First-principles data

4H-silicon carbide, Mg_Si–Si_C, C(k) and Si(k) sites, spin moment 1 μB in the +1 charge state and 0 μB in the 0 charge state, with the +1 state in a metastable geometry / HISS (remark: one charge is never the lowest (negative U); such values missed their lab check) / relaxation energy (charge +1, from the geometry of charge 0): 0.31 eV / Huang Rhys factor (charge +1, from the geometry of charge 0): 9.6 / effective phonon energy (charge +1, along the +1/0 configuration coordinate): 25 meV / relaxation energy (charge 0, from the geometry of charge +1): 0.64 eV / Huang Rhys factor (charge 0, from the geometry of charge +1): 20 / effective phonon energy (charge 0, along the +1/0 configuration coordinate): 29 meV
step Ir(acac)(CO)2* → Ir(CH3C(O)CC(CH3)O)(CO)2* + H* on the (111) surface of iridium precovered with 7.4 O atoms per square nanometre, 1.61 nm² cell, acac: acetylacetonate / optB88-vdW//rev-vdW-DF2 (remark: the same calculation in rev-vdW-DF2 missed its lab check on clean surfaces' barriers; the barrier may be far too high, as the path may not begin at the reactant's lowest pose) / activation barrier from the adsorbed reactant: 1.84 eV